We ran r²SCAN + T-matrix and Boltzmann transport on Zr on Ga's site in ZnInGaO4 (space group R3m) (ordered model, charge +1, no free-carrier scattering, 1e20 defects/cm³) (remark: this method missed its lab check on dopants that give free carriers; the real, disordered material conducts heat much less well) and found that its average mass-only phonon-defect scattering rate at 1.5 THz is 0.056 ns⁻¹.